Computed values

orthorhombic BaZnTe2O7 in Ama2, orthorhombic was studied in Boltzmann equation in r2SCAN, where its fractional contribution of intermode tunnelling to κph at T = 300 K from the phonon Boltzmann equation in r2SCAN equals 10.95 %, its κL,max/κL,min at 300 K (r2SCAN, BTE) equals 2.64, its κ_lat along the lowest-conductivity axis (T = 300 K, r²SCAN) equals 1.73 W/(m K), its average phonon linewidth-to-frequency ratio at 300 K from the Boltzmann transport equation with r2SCAN equals 2.50 % and its isotropic average of the lattice thermal conductivity tensor at 300 K (Boltzmann transport, r2SCAN meta-GGA) equals 3.22 W/(m K).
monoclinic SrZnAs2O7 in P21/c, monoclinic was studied in Boltzmann equation in r2SCAN, where its fractional contribution of intermode tunnelling to κph at T = 300 K from the phonon Boltzmann equation in r2SCAN equals 18.87 %, its κL,max/κL,min at 300 K (r2SCAN, BTE) equals 1.51, its minimum over directions of the lattice thermal conductivity κl at 300 K from r2SCAN Boltzmann transport equals 1.70 W/(m K), its average phonon linewidth-to-frequency ratio at 300 K from the Boltzmann transport equation with r2SCAN equals 2.47 % and its avg. lattice thermal conductivity (LTC) at 300 K with the r2SCAN meta-GGA equals 2.15 W/(m K).
Experiment gives Al5O6(BO3) (Cmc21) a thermal conductivity of 4.96 W/(m K) (ceramic, 298 K, 99% dense). Al5O6(BO3) in Cmc21 was studied in Boltzmann equation in r2SCAN, where its fractional contribution of intermode tunnelling to κph at T = 300 K from the phonon Boltzmann equation in r2SCAN equals 7.64 %, its κL,max/κL,min (r2SCAN, 300 K) equals 1.69, its κ_lat along the lowest-conductivity axis (T = 300 K, r²SCAN) equals 6.85 W/(m K), its mean phonon Γ/ω (r2SCAN, 300 K) equals 1.1 % and its isotropic average of the lattice thermal conductivity tensor at 300 K (Boltzmann transport, r2SCAN meta-GGA) equals 9.24 W/(m K).
hexagonal perovskite Ba5Ta4O15 was studied in Boltzmann equation in r2SCAN, where its fractional contribution of intermode tunnelling to κph at T = 300 K from the phonon Boltzmann equation in r2SCAN equals 13.34 %, its κL,max/κL,min at 300 K (r2SCAN, BTE) equals 1.64, its minimum over directions of the lattice thermal conductivity κl at 300 K from r2SCAN Boltzmann transport equals 2.36 W/(m K), its average phonon linewidth-to-frequency ratio at 300 K from the Boltzmann transport equation with r2SCAN equals 1.93 % and its avg. lattice thermal conductivity (LTC) at 300 K with the r2SCAN meta-GGA equals 3.37 W/(m K).
Within Boltzmann equation in r2SCAN, monoclinic Sr2CaUO6 in P21/c, monoclinic is found to have a fractional contribution of intermode tunnelling to κph at T = 300 K from the phonon Boltzmann equation in r2SCAN of 12.50 %, a κL,max/κL,min at 300 K (r2SCAN, BTE) of 1.18, a minimum over directions of the lattice thermal conductivity κl at 300 K from r2SCAN Boltzmann transport of 2.73 W/(m K), a mean phonon Γ/ω (r2SCAN, 300 K) of 3.4 % and an isotropic average of the lattice thermal conductivity tensor at 300 K (Boltzmann transport, r2SCAN meta-GGA) of 2.96 W/(m K).
Zn2TeO5 in C2/c was studied in Boltzmann equation in r2SCAN, where its fractional contribution of intermode tunnelling to κph at T = 300 K from the phonon Boltzmann equation in r2SCAN equals 14.65 %, its κL,max/κL,min at 300 K (r2SCAN, BTE) equals 1.62, its κ_lat along the lowest-conductivity axis (T = 300 K, r²SCAN) equals 2.55 W/(m K), its average phonon linewidth-to-frequency ratio at 300 K from the Boltzmann transport equation with r2SCAN equals 3.04 % and its isotropic average of the lattice thermal conductivity tensor at 300 K (Boltzmann transport, r2SCAN meta-GGA) equals 3.32 W/(m K).
MgBeSi2P4 in I-4 was studied in Boltzmann equation in r2SCAN, where its fractional contribution of intermode tunnelling to κph at T = 300 K from the phonon Boltzmann equation in r2SCAN equals 0.25 %, its κL,max/κL,min at 300 K (r2SCAN, BTE) equals 1.01, its minimum over directions of the lattice thermal conductivity κl at 300 K from r2SCAN Boltzmann transport equals 35.98 W/(m K), its average phonon linewidth-to-frequency ratio at 300 K from the Boltzmann transport equation with r2SCAN equals 0.40 %, its isotropic average of the lattice thermal conductivity tensor at 300 K (Boltzmann transport, r2SCAN meta-GGA) equals 36.22 W/(m K) and its direction-averaged κL (r2SCAN, 300 K, 20 nm grains) equals 6.54 W/(m K).
RaCa2O3 in P-3m1 was studied in Boltzmann equation in r2SCAN, where its fractional contribution of intermode tunnelling to κph at T = 300 K from the phonon Boltzmann equation in r2SCAN equals 10.94 %, its κL,max/κL,min at 300 K (r2SCAN, BTE) equals 1.37, its κ_lat along the lowest-conductivity axis (T = 300 K, r²SCAN) equals 2.34 W/(m K), its average phonon linewidth-to-frequency ratio at 300 K from the Boltzmann transport equation with r2SCAN equals 4.85 % and its isotropic average of the lattice thermal conductivity tensor at 300 K (Boltzmann transport, r2SCAN meta-GGA) equals 2.92 W/(m K).